We ran DFT-r2SCAN on a missing As atom near the interface of Al$_2$O$_3$ on In$_{0.5}$Ga$_{0.5}$As(001) terminated by cations (4.9 Å into In$_{0.5}$Ga$_{0.5}$As from interface 1 (cation-terminated top (001) face of In$_{0.5}$Ga$_{0.5}$As, in contact with Al$_2$O$_3$)) (remark: one site in one model; one charge is only metastable; the defect moves or rebonds away from this site; includes a wider rearrangement of the stack; the same calculation in HSE06 missed its lab check) and found that its -2/-3 CTL relative to the In$_{0.5}$Ga$_{0.5}$As VBM is 0.90 eV.